DFT results

TiNbCu4Al2 (P4/mmm, #123), biaxially strained by +2% in the (001) plane by SCAN+rVV10 => density of electronic states g(E) within roughly 0.4 eV on either side of the Fermi level 0.508 states/eV per atom, spin polarization P close to the Fermi level 6.27 %, maximum atom-resolved spin moment 0.661 μ_B
Ca2GaO3Br (P4/nmm, #129), under an applied pressure of 9 GPa by r2SCAN+rVV10 => theoretical min. direct gap 4.576 eV
Fe7Sn (I4/mmm, #139) by AM05 => total magnetic moment per atom 1.92 μB per atom
Mn4Pd3Ni (I4/mmm, #139) by MACE-MPA-0 (machine-learned potential) (remark: doubtful: it relaxed to a cell whose proportions differ from the given one's by over 8%) => lowest ω_opt(Γ) (< 0 if imaginary) 103.9 cm⁻¹
NaAg3HfS4 (Ima2) by HSE06 hybrid DFT => energy relative to the ordered P-43m structure 86.15 meV/atom
C3H12InN (R3m, #160), under an applied pressure of 3 GPa by evGW@r2SCAN => theoretical bandgap energy 7.84 eV
Nb2Pt2Se5Te3 (P3m1, #156) by HSE06 hybrid DFT => density of electronic states g(E) within roughly 0.4 eV on either side of the Fermi level 0.361 states/eV per atom
Mg2Hg2S3Se (R-3m, #166) by DFT (PBEsol) => average volume per atom 19.7 Å^3/atom